crystal & symmetry & case & method & remark & result \\
\hline
clean Si0.25Ge0.75(001)-2×1 & - & band of the bend of SiH bonded to two Ge and Si (2 modes per cell) at the reacting site after the step Si2H6(g) → Si2H5* + H* (at the two atoms of one dimer (bare Si and bare Si)), 2.5 nm² cell & r2SCAN+rVV10 & not checked against measurements; the product may have lower forms & IR band intensity per simulation cell (electric field along the surface normal) 0.2 km/mol \\
tetragonal germanium dioxide & - & substitutional zinc impurity at the germanium site, charge 0, spin 1, about Cs symmetry, nucleus: O with 2 Ge at 1.82 to 1.87 Å and 1 Zn at 1.94 Å, 2.52 Å from the atom with the most spin & r2SCAN on HSE06 geometries & - & ¹⁷O CQ 7.82 MHz; N↑ − N↓ in the atom's Voronoi cell 0.158 electrons \\
a-HfO2/a-SiO2 stack & - & Hf atom (bonded to 6 O at 2.01 to 2.22 Å; 4.2 Å from the defect's centre; 1.5 Å into the amorphous HfO2 from the interface) at interstitial O (charge -2; 0.3 Å into the amorphous SiO2 from the interface) in a stack & HSE06 ΔSCF & atoms' shifts narrowly missed their lab check; one small model of the interface; includes a wider rearrangement of the stack; atoms move off their sites; the frozen core made Hf's shifts 21% too large in test molecules & Hf 4f BE shift vs. the same atom without the defect -0.29 eV \\
hydroxylated HfO2(-111) of the monoclinic phase, with 2.3 terminal and 2.3 bridging OH groups per nm² & - & reaction O-H* + ZnMe2 → O-ZnMe* + CH4 (first ligand exchange), 1.31 nm² cell & HSE06-D3(BJ)//r2SCAN+rVV10 & r2SCAN+rVV10 missed its lab check on barriers; the reference surface relaxed to a lower form & E(TS) − E(adsorbed reactants) 1.05 eV; energy of the transition state with respect to the infinitely separated reactants -0.40 eV; transition-state energy relative to the adsorbed products 1.29 eV; effective activation barrier E_eff (maximum height of any state above any preceding state, desorption included) 1.05 eV \\
nickel monosilicide & Pnma & vacancy-assisted potassium migration, on Si's site, paired with a vacancy of Si, axes b < a < c & PBEsol on r2SCAN geometries & not checked against measurements; the host rearranges differently round the pair and the lone vacancy & binding energy of the solute–vacancy pair (positive values mean binding) 0.91 eV \\
free sheet of graphene & - & recoil ejection of C from the surface, kick 25° from the outward normal at a random open azimuth to the C atom, which has 3 C-C bonds to the surface and is outermost, 3.91 nm² cell at 0 K, one trajectory after a recoil of 22.07 eV & r2SCAN molecular dynamics & - & kinetic energy of C along the surface normal at t = 35.94 fs 2.18 eV; kinetic energy of C along the surface normal at t = 44.63 fs 1.98 eV \\
pristine (111) facet of Ni & - & ordered monolayer of the thiol C8H18S (R-SH → RS* + ½ H2, R = octyl), 4.81 molecules per nm², 1 per cell & rev-vdW-DF2 & not checked against measurements; uncertain by about 0.2 μB & change in spin moment of the ferromagnetic slab upon adsorption -0.4 μB per molecule \\
regular Ge-Ge bond with an added H atom near the nitrided GeO2/Ge(001) interface & - & 1.1 Å into the Ge from interface 2 & HISS & one site in one model; the passivant doesn't stay bonded at the defect; not checked against measurements & binding energy relative to an isolated H atom with the Fermi level at the Ge valence band maximum (positive = bound) 2.64 eV; binding energy Eb with respect to a free H atom (EF at Ge mid-gap, Eb > 0 if bound) 2.17 eV \\
monoclinic ZrO2 & P21/c & Cl on O's site next to interstitial H, charge +1, spin 1/2, on the O site with 3 Zr at a mean 2.09 Å, about C1 symmetry, nucleus: O with 4 Zr at 2.11 to 2.30 Å, 2.11 Å from the atom with the most spin & PBEsol on HSE06 geometries & this charge is never the stable one & a_iso(¹⁷O) 2.22 MHz; anisotropic ¹⁷O hyperfine coupling constant b (A∥ = a + 2b) -6.84 MHz; ¹⁷O CQ -0.44 MHz; N↑ − N↓ in the atom's Voronoi cell 0.070 electrons \\
bare (0001) surface of β-Si3N4 & - & etch step PF3(g) → F (on 1 Si) + PF2 (on 1 N and 1 Si) (PF3 breaking its P-F bond), 1.50 nm² cell & HSE06-D3(BJ)//r2SCAN+rVV10 & not checked against measurements; the surface is metastable, as it has a lower form & ΔE_rxn from isolated reactants to product -4.77 eV \\
hydrogenated amorphous carbon (a-C:H) with 36% H (modelled as C96H54) & - & reaction C=C + HBr → C(Br)-CH of one molecule with one C=C bond, lowest found in a search over such bonds & PBE0-D3(BJ) on r2SCAN+rVV10 geometries & the same calculation in r2SCAN+rVV10 missed its lab check on reaction energies; the glass is a bond-switching model & reaction energy ΔE referenced to the isolated molecule and the bare glass, negative if favorable -1.89 eV \\
amorphous Ga-Zn oxide (Ga:Zn = 1:1) & - & O atom (bonded to 2 Ga and 1 Zn; 3.67 Å from the defect) at an O vacancy with one H 2.8 Å away (charge -1; as H on metal; the missing O was bonded to 2 Ga and 1 Zn; the metals nearest to the vacant site are Ga at 1.5 Å, Zn at 1.9 Å, Ga at 2.1 Å, Zn at 3.3 Å and Ga at 3.4 Å) & r²SCAN & not checked against measurements; a learned potential made the glass; metals trap two of the electrons; without the cell's charged background, about 0.2 eV higher per unit of positive charge; with the core hole its sign may differ & initial-state O 1s core-level binding energy shift relative to the O average in the defect-free film 0.05 eV; initial-state O 1s core-level shift (CLS) from the same atom's binding energy in the pristine structure -0.02 eV \\
amorphous Ga-Zn-O with Ga:Zn = 5:1 & - & O atom (bonded to 2 Ga and 1 Zn; 3.90 Å from the defect) at interstitial H (charge -1; as a hydroxyl; nearest metals Ga at 2.3 Å, Zn at 2.4 Å, Ga at 2.6 Å, Ga at 3.1 Å and Zn at 3.2 Å) & r²SCAN & such values missed their lab check; a learned potential made the glass; metals trap two of the electrons & ¹⁷O QCC (C_Q) 5.37 MHz; EFG asymmetry parameter η 0.25 \\
first transition state in the aqueous cleavage of the Si-O bond of Si(OH)3-OH by H3PO4 & - & 4 further explicit waters, etchant at 1 mol/L, associative path; at this point: Si-O forms & B3LYP-D4/C-PCM & - & length of the Si–O bond to the leaving group 1.671 Å; imaginary frequency magnitude 137 cm-1; Si-O distance (forming bond) 2.230 Å; forming bond–leaving group bond angle 82 degrees \\
gas-phase ligand exchange between TaHI4 and SiH4 to form TaH2I3 and SiH3I & - & - & transition-state theory with Eckart tunneling on PW6B95-D3(BJ)//ωB97X-D3(BJ) & not checked against measurements & log10 of the high-pressure-limit rate constant (cm³ molecule⁻¹ s⁻¹) at 100 °C -24.1; log10 of the high-pressure-limit rate constant (cm³ molecule⁻¹ s⁻¹) at 200 °C -21.8; log10 of the high-pressure-limit rate constant (cm³ molecule⁻¹ s⁻¹) at 300 °C -20.3; log10 of the high-pressure-limit rate constant (cm³ molecule⁻¹ s⁻¹) at 400 °C -19.3 \\
RuH2(O)F2···BH2F product complex formed by gas-phase ligand exchange between RuH(O)F3 and BH3 & - & singlet & PBE0-D3(BJ)//ωB97X-D3(BJ) & not checked against measurements; a species has a lower, rearranged form & enthalpy relative to the separated reactants at 298 K -203.8 kJ/mol \\